Calculated properties

| crystal | space group | system | theory | remark | result |
|---|---|---|---|---|---|
| In5N3P2 | R3m | - | r2SCAN | - | D(E) averaged from about 0.2 eV below to about 0.2 eV above EF 0.070 states/eV per atom |
| monoclinic BrC6Cl4NO | P21 | - | rVV10 | doubtful | average electron effective mass 7.01 m₀ |
| tetragonal Se7Sr3V2 | I4/mmm | pressure: 1.5 GPa | PBEsol | - | D(E) averaged from about 0.4 eV below to about 0.4 eV above EF 0.587 states/eV per atom; spin polarisation near the Fermi level 67.14 %; largest single-site spin moment (m_max) 1.162 Bohr magnetons |
| orthorhombic Al3As3BSb | Amm2 | at the lattice parameters of Al3BP3Sb | LDA | - | calculated direct band gap 0.673 eV |